With TASK, we obtain for an O vacancy near the a-Al₂O₃/c-In₂O₃(001) (bixbyite) interface (site with 3 Al and 1 In neighbors in amorphous Al₂O₃, 1.1 Å away from interface 2) (remark: one site in one model; one charge is only metastable; a nearby site is lower; a lower state of another sort isn't counted; not converged with the cell's size; a lower structure may be missing; the same calculation in HSE06 missed its lab check) a thermodynamic charge transition level ε(+2/0) above the valence-band maximum of bixbyite In₂O₃ of 3.25 eV.